Ag24Sb7CS32 (Cm, #8); r2SCANh; calculated bandgap energy 0.00 eV